Computed values

Au segregant at the Σ11 (113)[1-10] STGB in fcc Cu, area per solute atom of 0.85 nm² / DFT (PBEsol) (remark: the same calculation in r2SCAN missed its lab check) / solute segregation energy to the lowest-energy site from a substitutional site in bulk Cu (negative if bound): -0.26 eV